Simulation summary

According to SevenNet-l3i5 (machine-learned potential), orthorhombic Ti₂SO₃ (Amm2) (remark: doubtful: the cell and its end members may not have kept one structure) has a ΔH_mix relative to TiO₂ (P42/mnm) and TiS₂ (P42/mnm) of 94.03 meV per atom.